First-principles data

When Ba8SrAu4TaO16 (space group #1) is calculated with r2SCAN, the density ρ is 7.28 g/cm3, the formation energy ΔEcp relative to the most competing phases is 162 meV atom⁻¹ and the energy of cohesion is 4.97 eV atom⁻¹.
We ran r²SCAN+U on Bi3W2SbO12 (space group #1) and found that its net magnetic moment μ is 0.00 μB per atom.